[r2SCAN] Mn3Si (trimanganese silicide) in Pm-3n: theoretical density = 6.28 g/cm³, E_coh = 3.76 eV per atom, D(E_F) = 0.64 per eV per atom; vs expt.: Mn3Si (β): density = 6.6 g/cm³ (phase stable above 600°, X-ray)
[r2SCAN] Na2WTcO6 in P21/c: theoretical density = 6.28 g/cm³, E_coh = 5.46 eV per atom